Computed values

PBE+D3(BJ) run on ordered Zr0.5Ti0.5SSe (space group No. 156) finished: formation energy per atom = -1.37 eV per atom
PBE run on γ-TiCu (space group P4/nmm), -1% uniaxial strain along [001] finished: average transverse strain = 0.371 %
PBE run on GeSe2 (space group P-3m1) finished: average DOS within approximately ±0.2 eV of the Fermi level = 0.290 states/eV per atom, avg. Fermi velocity vF = 3.273 10⁵ m/s
PBE run on InSbSeTe2, sheet, on the lattice of BiSbSeTe2 (remark: doubtful) finished: CBM depth below vacuum = 4.48 eV